DFT results

O-vacancy defect in a-In-Ga-Zn-O of metal composition In:Ga:Zn = 2:3:1 (atomic) (O–(2 In, 2 Ga) sites, mean value) was studied in r2SCAN meta-GGA (remark: a learned potential made the glass; not checked against measurements), where its site energy relative to the O-site mean in charge state +2 equals 0.05 eV. O-vacancy defect in a-In-Ga-Zn-O of metal composition In:Ga:Zn = 1:3:2 (atomic) (O–(3 Ga, 1 Zn) sites, mean value) was studied in r2SCAN meta-GGA (remark: a learned potential made the glass; not checked against measurements), where its site energy relative to the O-site mean in charge state +2 equals -0.35 eV. V_O in a-InGaZnO4 (cooling rate 3 K/ps) (O bonded to In ×1, Ga ×2 and Zn ×1, mean of such sites) was studied in r2SCAN meta-GGA (remark: a learned potential made the glass; not checked against measurements), where its site energy relative to the O-site mean in charge state +2 equals -0.20 eV. O-vacancy defect in a-In-Ga-Zn-O of metal composition In:Ga:Zn = 2:1:1 (atomic) (O bonded to In ×2, Ga ×1 and Zn ×1, mean of such sites) was studied in r2SCAN meta-GGA (remark: a learned potential made the glass; not checked against measurements), where its site energy relative to the O-site mean in charge state +2 equals 0.05 eV. H at an interstitial site in amorphous In-Ga-Zn oxide (In:Ga:Zn = 3:1:2 at. ratio) (mean for oxygen sites bound to 4 In) was studied in r2SCAN meta-GGA (remark: a learned potential made the glass; not checked against measurements), where its site energy relative to the O-site mean in charge state +1 equals 0.09 eV. O-vacancy defect in a-In-Ga-Zn-O of metal composition In:Ga:Zn = 1:3:6 (atomic) (O–(1 In, 2 Ga) sites, mean value) was studied in r2SCAN meta-GGA (remark: a learned potential made the glass; not checked against measurements), where its site energy relative to the O-site mean in charge state +2 equals 0.43 eV. interstitial H in amorphous In-Ga-Zn oxide (In:Ga:Zn = 1:1:2) (mean over O sites bonded to 1 In + 1 Ga + 2 Zn) was studied in r2SCAN meta-GGA (remark: a learned potential made the glass; not checked against measurements), where its site energy relative to the O-site mean in charge state +1 equals 0.10 eV. Within r2SCAN meta-GGA, O-vacancy defect in a-In-Ga-Zn-O of metal composition In:Ga:Zn = 1:2:1 (atomic) (O–(2 In, 2 Zn) sites, mean value) (remark: a learned potential made the glass; not checked against measurements) is found to have a site energy relative to the O-site mean in charge state +2 of 0.15 eV. O-vacancy defect in a-In-Ga-Zn-O of metal composition In:Ga:Zn = 5:1:6 (atomic) (O–(2 In, 2 Zn) sites, mean value) was studied in r2SCAN meta-GGA (remark: a learned potential made the glass; not checked against measurements), where its site energy relative to the O-site mean in charge state +2 equals -0.10 eV. Within r2SCAN meta-GGA, oxygen vacancy in amorphous indium–zinc oxide (In:Zn atomic ratio 2:1) (O–(1 In, 2 Zn) sites, mean value) (remark: a learned potential made the glass; not checked against measurements) is found to have a site energy relative to the O-site mean in charge state +2 of -0.09 eV. interstitial H in amorphous In-Ga-Zn oxide (In:Ga:Zn = 2:1:2) (mean over O sites bonded to 1 Ga + 3 Zn) was studied in r2SCAN meta-GGA (remark: a learned potential made the glass; not checked against measurements), where its site energy relative to the O-site mean in charge state +1 equals 0.04 eV. Within r2SCAN meta-GGA, H_i defect in amorphous Ga-Zn oxide, cation ratio Ga:Zn = 1:1 (mean for oxygen sites bound to 3 Zn) (remark: a learned potential made the glass; not checked against measurements) is found to have a site energy relative to the O-site mean in charge state +1 of -0.63 eV.